DFT results

At the r2SCAN level, Ge2ON2 (#9) shows a 2p-projected electron count per N site in the occupied bands of 4.4 and a VBM-referenced center of mass of the occupied N 2p partial DOS of -2.86 eV. According to r²SCAN+rVV10, Tl3GaTh2Te6 (C2/m) has a 6d-projected electron count per Th site in the occupied bands of 2.5, a 5f-projected electron count per Th site in the occupied bands of 0.6, a VBM-referenced center of mass of the occupied Th 5f partial DOS of -2.06 eV, a 5s-projected electron count per Te site in the occupied bands of 1.7, a VBM-referenced center of mass of the occupied Te 5s partial DOS of -11.17 eV and a 5p-projected electron count per Te site in the occupied bands of 4.3. At the r²SCAN+rVV10 level, Cs6OTe2 (#225) shows a 5p-projected electron count per Te site in the occupied bands of 5.3 and a VBM-referenced center of mass of the occupied Te 5p partial DOS of -0.47 eV. According to r2SCAN, La2Rh4Sn3As (#115) has a 5s-projected electron count per Sn site in the occupied bands of 1.3, a centroid of the occupied Sn 5s PDOS (EF = 0) of -7.99 eV, a 5p-projected electron count per Sn site in the occupied bands of 2.6, a centroid of the occupied Sn 5p PDOS (EF = 0) of -3.07 eV, a 4s-projected electron count per As site in the occupied bands of 1.6 and a centroid of the occupied As 4s PDOS (EF = 0) of -11.65 eV. At the r2SCAN level, Mg3VAu12 (P4/mmm) shows a 3d-projected electron count per V site in the occupied bands of 3.8, a centroid of the occupied V 3d PDOS (EF = 0) of -1.20 eV, a 5d-projected electron count per Au site in the occupied bands of 9.8 and a centroid of the occupied Au 5d PDOS (EF = 0) of -4.79 eV. At the r2SCAN level, Zr3Pd12Al (#123) shows a 4d-projected electron count per Zr site in the occupied bands of 2.8, a centroid of the occupied Zr 4d PDOS (EF = 0) of -3.34 eV, a 4d-projected electron count per Pd site in the occupied bands of 9.3, a centroid of the occupied Pd 4d PDOS (EF = 0) of -3.29 eV, a 3p-projected electron count per Al site in the occupied bands of 1.9 and a centroid of the occupied Al 3p PDOS (EF = 0) of -4.08 eV. At the r²SCAN+U level, Bi2MnIrO8 (#65) shows a 5d-projected electron count per Ir site in the occupied bands of 6.4, a centroid of the occupied Ir 5d PDOS (EF = 0) of -4.27 eV, a 2p-projected electron count per O site in the occupied bands of 4.9 and a centroid of the occupied O 2p PDOS (EF = 0) of -4.02 eV. At the r2SCAN level, Sr3BiGaO6 (P21/c) shows a 4p-projected electron count per Ga site in the occupied bands of 0.7, a VBM-referenced center of mass of the occupied Ga 4p partial DOS of -3.86 eV, a 2p-projected electron count per O site in the occupied bands of 5.2 and a VBM-referenced center of mass of the occupied O 2p partial DOS of -2.35 eV. According to r²SCAN+rVV10, C11H16N6O6 (#2) has a 2p-projected electron count per C site in the occupied bands of 2.4, a VBM-referenced center of mass of the occupied C 2p partial DOS of -4.98 eV, a 1s-projected electron count per H site in the occupied bands of 0.5, a VBM-referenced center of mass of the occupied H 1s partial DOS of -6.65 eV, a 2p-projected electron count per O site in the occupied bands of 4.8 and a VBM-referenced center of mass of the occupied O 2p partial DOS of -3.31 eV. At the r2SCAN level, BaSn2F6 (C2/c) shows a 5p-projected electron count per Ba site in the occupied bands of 5.9, a VBM-referenced center of mass of the occupied Ba 5p partial DOS of -11.43 eV, a 5s-projected electron count per Sn site in the occupied bands of 1.6, a VBM-referenced center of mass of the occupied Sn 5s partial DOS of -3.72 eV, a 5p-projected electron count per Sn site in the occupied bands of 1.0 and a VBM-referenced center of mass of the occupied Sn 5p partial DOS of -3.59 eV. According to r2SCAN, SrPd2ZnGa (#119) has a 4p-projected electron count per Ga site in the occupied bands of 2.5 and a centroid of the occupied Ga 4p PDOS (EF = 0) of -2.93 eV. At the r2SCAN level, Y6Ni2Bi (#71) shows a 4d-projected electron count per Y site in the occupied bands of 2.1, a centroid of the occupied Y 4d PDOS (EF = 0) of -1.57 eV, a 3d-projected electron count per Ni site in the occupied bands of 8.9, a centroid of the occupied Ni 3d PDOS (EF = 0) of -2.01 eV, a 6s-projected electron count per Bi site in the occupied bands of 1.6 and a centroid of the occupied Bi 6s PDOS (EF = 0) of -11.51 eV. At the r²SCAN+rVV10 level, SbP5O15 (#11) shows a 2p-projected electron count per O site in the occupied bands of 4.8 and a VBM-referenced center of mass of the occupied O 2p partial DOS of -4.36 eV. At the r2SCAN level, TiGaAl2 (#123) shows a 3p-projected electron count per Al site in the occupied bands of 2.1 and a centroid of the occupied Al 3p PDOS (EF = 0) of -4.57 eV. According to r2SCAN, HfZr5In2 (#55) has a 5p-projected electron count per In site in the occupied bands of 2.5 and a centroid of the occupied In 5p PDOS (EF = 0) of -2.40 eV. At the r²SCAN+rVV10 level, Tl8USe6 (#148) shows a 6s-projected electron count per Tl site in the occupied bands of 1.8, a VBM-referenced center of mass of the occupied Tl 6s partial DOS of -5.00 eV, a 6p-projected electron count per Tl site in the occupied bands of 1.1, a 6d-projected electron count per U site in the occupied bands of 2.3, a 5f-projected electron count per U site in the occupied bands of 2.9 and a VBM-referenced center of mass of the occupied U 5f partial DOS of -0.62 eV. According to r2SCAN, Ba2Zn2Al3 (C2/m) has a 5p-projected electron count per Ba site in the occupied bands of 6.0, a centroid of the occupied Ba 5p PDOS (EF = 0) of -13.94 eV, a 3d-projected electron count per Zn site in the occupied bands of 10, a centroid of the occupied Zn 3d PDOS (EF = 0) of -7.51 eV, a 3p-projected electron count per Al site in the occupied bands of 3.0 and a centroid of the occupied Al 3p PDOS (EF = 0) of -2.37 eV. According to r2SCAN, Nb2Ru (P-3m1) has a 4d-projected electron count per Nb site in the occupied bands of 4.1, a centroid of the occupied Nb 4d PDOS (EF = 0) of -2.61 eV, a 4d-projected electron count per Ru site in the occupied bands of 7.2 and a centroid of the occupied Ru 4d PDOS (EF = 0) of -3.16 eV. According to r²SCAN+U, In3UCl7 (#8) has a 5s-projected electron count per In site in the occupied bands of 1.9, a VBM-referenced center of mass of the occupied In 5s partial DOS of -2.25 eV, a 5p-projected electron count per In site in the occupied bands of 0.8, a 6d-projected electron count per U site in the occupied bands of 2.1, a 5f-projected electron count per U site in the occupied bands of 2.7 and a VBM-referenced center of mass of the occupied U 5f partial DOS of -1.33 eV. At the r²SCAN+rVV10 level, C10H12N2O8S2 (#2) shows a 2p-projected electron count per N site in the occupied bands of 3.5, a VBM-referenced center of mass of the occupied N 2p partial DOS of -6.20 eV, a 3p-projected electron count per S site in the occupied bands of 1.3 and a VBM-referenced center of mass of the occupied S 3p partial DOS of -5.76 eV. At the r2SCAN level, VFeNiRu (#47) shows a 4d-projected electron count per Ru site in the occupied bands of 7.4 and a centroid of the occupied Ru 4d PDOS (EF = 0) of -2.93 eV. According to r²SCAN+rVV10, NaBaH (#129) has a 5p-projected electron count per Ba site in the occupied bands of 6.0, a centroid of the occupied Ba 5p PDOS (EF = 0) of -14.31 eV, a 1s-projected electron count per H site in the occupied bands of 1.6 and a centroid of the occupied H 1s PDOS (EF = 0) of -3.69 eV. According to r²SCAN+U, K3PuI6 (#14) has a 3p-projected electron count per K site in the occupied bands of 6.0, a VBM-referenced center of mass of the occupied K 3p partial DOS of -12.95 eV, a 6d-projected electron count per Pu site in the occupied bands of 2.0, a 5f-projected electron count per Pu site in the occupied bands of 5.3, a VBM-referenced center of mass of the occupied Pu 5f partial DOS of -0.67 eV and a 5p-projected electron count per I site in the occupied bands of 5.5. According to r2SCAN, MnNi3Ge2 (#194) has a 4p-projected electron count per Ge site in the occupied bands of 3.2 and a centroid of the occupied Ge 4p PDOS (EF = 0) of -4.70 eV. At the r²SCAN+U level, RaYCuCoO5 (#129) shows a 4d-projected electron count per Y site in the occupied bands of 1.2, a VBM-referenced center of mass of the occupied Y 4d partial DOS of -3.09 eV, a 3d-projected electron count per Cu site in the occupied bands of 9.2, a VBM-referenced center of mass of the occupied Cu 3d partial DOS of -3.66 eV, a 3d-projected electron count per Co site in the occupied bands of 6.9 and a VBM-referenced center of mass of the occupied Co 3d partial DOS of -4.45 eV. According to r2SCAN, Ti4NiRh (#123) has a 3d-projected electron count per Ti site in the occupied bands of 2.9, a centroid of the occupied Ti 3d PDOS (EF = 0) of -1.62 eV, a 3d-projected electron count per Ni site in the occupied bands of 8.8, a centroid of the occupied Ni 3d PDOS (EF = 0) of -2.51 eV, a 4d-projected electron count per Rh site in the occupied bands of 8.3 and a centroid of the occupied Rh 4d PDOS (EF = 0) of -3.44 eV. According to r2SCAN, La2Cu3AuGa4 (#115) has a 5d-projected electron count per Au site in the occupied bands of 9.5, a centroid of the occupied Au 5d PDOS (EF = 0) of -5.09 eV, a 4s-projected electron count per Ga site in the occupied bands of 1.2, a centroid of the occupied Ga 4s PDOS (EF = 0) of -6.32 eV, a 4p-projected electron count per Ga site in the occupied bands of 2.4 and a centroid of the occupied Ga 4p PDOS (EF = 0) of -2.53 eV. According to r²SCAN+rVV10, C6H6O5S (P21/c) has a 3p-projected electron count per S site in the occupied bands of 2.7 and a VBM-referenced center of mass of the occupied S 3p partial DOS of -4.98 eV. At the r2SCAN level, EuCu2Ge2 (#139) shows a 4s-projected electron count per Ge site in the occupied bands of 1.4, a centroid of the occupied Ge 4s PDOS (EF = 0) of -8.92 eV, a 4p-projected electron count per Ge site in the occupied bands of 3.1 and a centroid of the occupied Ge 4p PDOS (EF = 0) of -3.09 eV. According to r2SCAN, Y3Mg3Rh2Pt (#189) has a 4d-projected electron count per Y site in the occupied bands of 2.1, a centroid of the occupied Y 4d PDOS (EF = 0) of -2.26 eV, a 4d-projected electron count per Rh site in the occupied bands of 8.6, a centroid of the occupied Rh 4d PDOS (EF = 0) of -2.31 eV, a 5d-projected electron count per Pt site in the occupied bands of 9.3 and a centroid of the occupied Pt 5d PDOS (EF = 0) of -3.66 eV. At the r²SCAN+rVV10 level, BiICl4 (#15) shows a 6s-projected electron count per Bi site in the occupied bands of 2.0, a VBM-referenced center of mass of the occupied Bi 6s partial DOS of -9.52 eV, a 6p-projected electron count per Bi site in the occupied bands of 1.8, a 5p-projected electron count per I site in the occupied bands of 4.7, a VBM-referenced center of mass of the occupied I 5p partial DOS of -1.61 eV and a 3p-projected electron count per Cl site in the occupied bands of 5.4. At the r²SCAN+rVV10 level, C3H5N5O3Zn (Cc) shows a 3d-projected electron count per Zn site in the occupied bands of 10, a VBM-referenced center of mass of the occupied Zn 3d partial DOS of -4.47 eV, a 2p-projected electron count per C site in the occupied bands of 1.7, a VBM-referenced center of mass of the occupied C 2p partial DOS of -6.30 eV, a 2p-projected electron count per O site in the occupied bands of 4.7 and a VBM-referenced center of mass of the occupied O 2p partial DOS of -2.46 eV.